Simulation summary

BEEF-vdW run on Ta8Ru (No. 139) finished: density of states within about 0.4 eV of the Fermi level = 0.982 states/eV per atom
HSEsol run on LaY4Se5 (No. 166), (11-20) face, 8.1 Å slab finished: work function = 2.78 eV
SCAN+rVV10 run on Hf2Zr6AsP7 (No. 123), long dopant–dopant distance (remark: doubtful: it includes the strain energy of another functional's geometry) finished: interaction energy of the pair (negative for attraction) = 0.077 eV
LDA run on TiMo4 (No. 166), (0001) face, 4.5 Å slab finished: work function = 3.60 eV